DFT results

## tetragonal (P42/nmc) HfO2 with Mg on 6.25% of the cation sites and Ta on 12.5% of the cation sites, stress-free, one quasi-random Hf26Ta4Mg2O64 cell
r²SCAN+rVV10 results
remark: the tetragonal cell is distorted, and is tetragonal only on average
effective coordination of O atoms: 3.2
average length of bonds to O: 2.108 Å

## antipolar orthorhombic (Pbca) Hf0.5Zr0.5O2 with Al on 6.25% of the cation sites and compensating vacancies on 1.56% of the O sites, clamped to the polar phase's (111) plane at -3% biaxial strain, in its own lowest orientation, one quasi-random Hf15Zr15Al2O63 cell
r²SCAN+rVV10 results
effective coordination of O atoms: 3.3
average length of bonds to O: 2.101 Å

## antipolar Pbca phase of Hf0.5Zr0.5O2 with Y substituted on 6.25% of the cation sites and 1.56% of the O sites vacant for charge compensation, clamped to the polar phase's (111) plane at -1% biaxial strain, in its own lowest orientation, one quasi-random Hf15Zr15Y2O63 cell
r²SCAN+rVV10 results
effective coordination of O atoms: 3.4
average length of bonds to O: 2.136 Å

## P21/c ZrO2 with 3.12% of the cations replaced by Sc and 3.12% by Ta, stress-free, one quasi-random Zr30ScTaO64 cell
r²SCAN+rVV10 results
effective coordination of O atoms: 3.4
average length of bonds to O: 2.138 Å

## Sn-substituted Hf0.5Zr0.5O2 with the tetragonal P42/nmc structure and an Sn cation fraction of 6.25%, clamped to the polar phase's (111) plane at 0% biaxial strain, in its own lowest orientation, one quasi-random Hf15Zr15Sn2O64 cell
r²SCAN+rVV10 results
effective coordination of O atoms: 3.2
average length of bonds to O: 2.135 Å

## P21/c HfO2 with 6.25% of the cations replaced by Al and 6.25% by P, stress-free, one quasi-random Hf28Al2P2O64 cell
r²SCAN+rVV10 results
effective coordination of O atoms: 3.0
average length of bonds to O: 2.028 Å

## tetragonal (P42/nmc) Hf0.5Zr0.5O2:Mg with Mg at a cation-site fraction of 3.12% and compensating V_O at an O-site fraction of 1.56%, clamped to the polar phase's (111) plane at +3% biaxial strain, in its own lowest orientation, one quasi-random Zr16Hf15MgO63 cell
r²SCAN+rVV10 results
remark: the tetragonal cell is distorted, and is tetragonal only on average
effective coordination of O atoms: 3.3
average length of bonds to O: 2.136 Å

## Te-substituted Hf0.5Zr0.5O2 with the tetragonal P42/nmc structure and an Te cation fraction of 12.5%, stress-free, one quasi-random Hf14Zr14Te4O64 cell
r²SCAN+rVV10 results
remark: the tetragonal cell is distorted, and is tetragonal only on average
effective coordination of O atoms: 3.2
average length of bonds to O: 2.132 Å

## lutetium and niobium co-doped tetragonal-phase HfO2 (P42/nmc), at 3.12% and 3.12% of cation sites, respectively, stress-free, one quasi-random Hf30LuNbO64 cell
r²SCAN+rVV10 results
effective coordination of O atoms: 3.3
average length of bonds to O: 2.133 Å

## polar o-Hf0.5Zr0.5O2 with 12.5% of the cations replaced by Gd and 3.12% of the O sites left vacant as compensation, (111) film at +2% biaxial strain, one quasi-random Hf14Zr14Gd4O62 cell
r²SCAN+rVV10 results
remark: the polar phase is strongly distorted
effective coordination of O atoms: 3.3
average length of bonds to O: 2.156 Å

## antipolar Pbca phase of Hf0.5Zr0.5O2 with Lu substituted on 18.8% of the cation sites and 4.69% of the O sites vacant for charge compensation, stress-free, one quasi-random Hf13Zr13Lu6O61 cell
r²SCAN+rVV10 results
remark: a more distorted form of the stress-free antipolar phase is lower
effective coordination of O atoms: 3.4
average length of bonds to O: 2.149 Å

## tetragonal (P42/nmc) Hf0.5Zr0.5O2 with Y on 12.5% of the cation sites and compensating vacancies on 3.12% of the O sites, clamped to the polar phase's (111) plane at 0% biaxial strain, in its own lowest orientation, one quasi-random Hf14Zr14Y4O62 cell
r²SCAN+rVV10 results
remark: the tetragonal cell is distorted, and is tetragonal only on average
effective coordination of O atoms: 3.5
average length of bonds to O: 2.163 Å

## Hf0.5Zr0.5O2 (Pca2₁) doped with Ti at 12.5% of the cation sublattice, (001) film at +2% biaxial strain, one quasi-random Hf14Zr14Ti4O64 cell
r²SCAN+rVV10 results
effective coordination of O atoms: 3.2
average length of bonds to O: 2.113 Å

## tetragonal (P42/nmc) Hf0.5Zr0.5O2:Dy with Dy at a cation-site fraction of 18.8% and compensating V_O at an O-site fraction of 4.69%, stress-free, one quasi-random Hf13Zr13Dy6O61 cell
r²SCAN+rVV10 results
remark: the tetragonal cell is distorted, and is tetragonal only on average; nearer to cubic than to tetragonal
effective coordination of O atoms: 3.5
average length of bonds to O: 2.170 Å

## antipolar orthorhombic (Pbca) Hf0.5Zr0.5O2 with Sn on 6.25% of the cation sites and uncompensated vacancies on 3.12% of the O sites, stress-free, one quasi-random Hf15Zr15Sn2O62 cell
r²SCAN+rVV10 results
effective coordination of O atoms: 3.4
average length of bonds to O: 2.138 Å

## tetragonal (P42/nmc) Hf0.5Zr0.5O2 with Ni on 9.38% of the cation sites and compensating vacancies on 4.69% of the O sites, stress-free, one quasi-random Zr15Hf14Ni3O61 cell
r²SCAN+rVV10 results
remark: the tetragonal cell is distorted, and is tetragonal only on average
effective coordination of O atoms: 3.5
average length of bonds to O: 2.138 Å

## Hf0.5Zr0.5O2 in the orthorhombic Pbcn structure with 3.12% Te substitution on the cation sublattice, stress-free, one quasi-random Zr16Hf15TeO64 cell
r²SCAN+rVV10 results
effective coordination of O atoms: 2.9
average length of bonds to O: 2.090 Å

## monoclinic (P21/c) Hf0.5Zr0.5O2 with Ni on 6.25% of the cation sites and compensating vacancies on 3.12% of the O sites, stress-free, one quasi-random Hf15Zr15Ni2O62 cell
r²SCAN+rVV10 results
effective coordination of O atoms: 3.4
average length of bonds to O: 2.124 Å

## Hf0.5Zr0.5O2 in the orthorhombic Pbcn structure with 12.5% Si substitution on the cation sublattice, stress-free, one quasi-random Hf14Zr14Si4O64 cell
r²SCAN+rVV10 results
effective coordination of O atoms: 2.8
average length of bonds to O: 2.037 Å

## polar orthorhombic (Pca21) Hf0.5Zr0.5O2 with Ce on 6.25% of the cation sites, clamped to the polar phase's (111) plane at -1% biaxial strain, in its own lowest orientation, one quasi-random Hf15Zr15Ce2O64 cell
r²SCAN+rVV10 results
effective coordination of O atoms: 3.4
average length of bonds to O: 2.139 Å

## antipolar orthorhombic (Pbca) Hf0.5Zr0.5O2 with Ca on 3.12% of the cation sites and compensating vacancies on 1.56% of the O sites, stress-free, one quasi-random Zr16Hf15CaO63 cell
r²SCAN+rVV10 results
effective coordination of O atoms: 3.4
average length of bonds to O: 2.138 Å

## polar orthorhombic (Pca21) Hf0.5Zr0.5O2 with Si on 3.12% of the cation sites, stress-free, one quasi-random Zr16Hf15SiO64 cell
r²SCAN+rVV10 results
effective coordination of O atoms: 3.3
average length of bonds to O: 2.112 Å

## P21/c ZrO2 with 12.5% of the cations replaced by Al and 6.25% by Mo, stress-free, one quasi-random Zr26Al4Mo2O64 cell
r²SCAN+rVV10 results
remark: the monoclinic phase is strongly distorted
effective coordination of O atoms: 3.0
average length of bonds to O: 2.069 Å

## tetragonal (P42/nmc) Hf0.25Zr0.75O2:Ca with Ca at a cation-site fraction of 3.12% and compensating V_O at an O-site fraction of 1.56%, stress-free, one quasi-random Zr24Hf7CaO63 cell
r²SCAN+rVV10 results
effective coordination of O atoms: 3.4
average length of bonds to O: 2.154 Å

## Hf0.5Zr0.5O2:Si (6.25 cat%) in the monoclinic P21/c phase, clamped to the polar phase's (001) plane at -3% biaxial strain, in its own lowest orientation, one quasi-random Hf15Zr15Si2O64 cell
r²SCAN+rVV10 results
remark: the monoclinic phase is strongly distorted
effective coordination of O atoms: 3.0
average length of bonds to O: 2.062 Å

## P21/c ZrO2 with 12.5% of the cations replaced by Al and 12.5% by Nb, stress-free, one quasi-random Zr24Al4Nb4O64 cell
r²SCAN+rVV10 results
effective coordination of O atoms: 3.2
average length of bonds to O: 2.088 Å

## monoclinic (P21/c) ZrO2 with Gd on 12.5% of the cation sites and Ta on 12.5% of the cation sites, stress-free, one quasi-random Zr24Gd4Ta4O64 cell
r²SCAN+rVV10 results
effective coordination of O atoms: 3.3
average length of bonds to O: 2.139 Å

## La,Si-codoped m-HfO2 (P21/c), 6.25% La and 3.12% Si per cation site, compensating V_O on 1.56% of O sites, stress-free, one quasi-random Hf29La2SiO63 cell
r²SCAN+rVV10 results
effective coordination of O atoms: 3.2
average length of bonds to O: 2.099 Å

## Pca2_1 HfO2:(La,Ce) with 6.25% La and 3.12% Ce on the cation sublattice and 1.56% charge-compensating V_O on the O sublattice, stress-free, one quasi-random Hf29La2CeO63 cell
r²SCAN+rVV10 results
effective coordination of O atoms: 3.3
average length of bonds to O: 2.139 Å

## polar Pca2₁ ZrO2 with cation-site fractions of 3.12% Sr and 3.12% W, stress-free, one quasi-random Zr30SrWO64 cell
r²SCAN+rVV10 results
effective coordination of O atoms: 3.3
average length of bonds to O: 2.135 Å

## Pca2_1 ZrO2:(La,Si) with 12.5% La and 6.25% Si on the cation sublattice and 3.12% charge-compensating V_O on the O sublattice, stress-free, one quasi-random Zr26La4Si2O62 cell
r²SCAN+rVV10 results
remark: the polar phase is strongly distorted
effective coordination of O atoms: 2.8
average length of bonds to O: 2.077 Å

## monoclinic (P21/c) HfO2 with Ga on 12.5% of the cation sites and Ta on 12.5% of the cation sites, stress-free, one quasi-random Hf24Ga4Ta4O64 cell
r²SCAN+rVV10 results
effective coordination of O atoms: 3.3
average length of bonds to O: 2.093 Å